[G0W0 with the Bethe-Salpeter equation (from r2SCAN)] CaGeO3 wollastonite (space group P-1, No. 2): energy of the lowest direct exciton by G0W0 and the Bethe-Salpeter equation = 5.90 eV, calculated binding energy of the exciton that the optical gap counts = 0.84 eV